Simulation summary

Crystal & Case & Method & Remark & Final-state (screening) part of the Al 2p shift (relative to the mean line inside the Al0.25Ga0.75N without the defect) [eV] \\
\hline
Al2O3 on Al0.25Ga0.75N(0001) & Al atom (bonded to 3 N at 1.87 to 1.93 Å; 1.9 Å from the defect's centre; 3.5 Å into the Al0.25Ga0.75N from the interface at the Ga face (0001) of Al0.25Ga0.75N) at an N vacancy (charge 0; spin moment 1 μB; 4.0 Å into the Al0.25Ga0.75N from the interface at the Ga face (0001) of Al0.25Ga0.75N) in a stack & PBEsol ΔSCF on HSE06 geometries & atoms' shifts narrowly missed their lab check; one small model of the interface; the glass has partly ordered; includes a move of the unpaired electrons, which photoemission may not show; the frozen core made Al's shifts 12% off in test molecules & -0.57 \\